At the PBEsol on r²SCAN+rVV10 geometries level, 2 B_Mg + 1 V_Mg in 16-formula-unit rock-salt MgO (lowest arrangement found, stress-free, space group Fmm2, pseudocubic axes a ≤ b ≤ c) (remark: not checked against measurements) shows an average Born effective charge of Mg along the a axis of 1.97 e, a ⟨Z*bb⟩ of Mg of 1.97 e, a mean Born effective charge Z*cc of Mg of 1.99 e, an average Born effective charge of B along the a axis of 2.19 e, a ⟨Z*bb⟩ of B of 2.19 e and a mean Born effective charge Z*cc of B of 2.02 e.